First-principles data

We ran r2SCAN on interstitial O next to a vacancy of Al in Ru2Al3 (I4/mmm) (vacancy on the 2a Al site) (remark: only metastable, as the same atoms are lower as a pair) and found that its defect relaxation volume (245-site supercell) is 1.6 Å3, its d_min(defect–Al) is 1.81 angstrom, its O–vacancy-centre distance is 1.57 angstrom and its Bader charge of the O defect atom is -1.27 e.
We ran ωB97X-D3(BJ) on the reaction of SiBr3OH with H2O to form SiBr2(OH)2 and HBr in the gas phase and found that its ΔS_r(T = 298 K, P = 1 bar) is -1.0 J/(mol K) and its ΔZPE of reaction is -5.7 kJ/mol.
We ran r2SCAN ΔSCF on r2SCAN+rVV10 geometries on a surface O atom (bonded to 3 La, and to Zr of the adsorbate; 0.3 Å below the adsorbate-free surface's top heavy atom) beside the adsorbed product of the step O-Zr(NEtMe)3* + H2O → O-Zr(NEtMe)2(OH)* + HNEtMe (earlier: Zr(NEtMe)4 binds at O-H and loses NEtMe as HNEtMe) on hydroxylated (0001) slab of hexagonal La2O3 (OH coverage: 10.0 nm⁻²) (adsorbed at an areal density of 0.83/nm²) (remark: its lab check passed, but had no case like this; one of several forms of this termination; the surface is metastable, as it has a lower form; the substrate's O line converged slowly; the product may have lower forms; a little less sure, as it converged slowly) and found that its O 1s chemical shift referenced to the substrate's own O 1s line is 1.08 eV and its final-state contribution to the O 1s core-level shift relative to the substrate peak is 0.24 eV.
When a substitutional silver impurity at the carbon site (Ag_C) in CN4Si2 (Aea2) is calculated with r2SCAN with HSE06 band edges + a polaron self-interaction correction (remark: less sure for a partly filled d or f shell; an unsure finite-size correction; the host's gap may be too narrow), the charge-state transition level (2-/3-) referenced to the VBM is 3.95 eV and the charge-state transition level (2-/3-) under the CBM is 1.83 eV.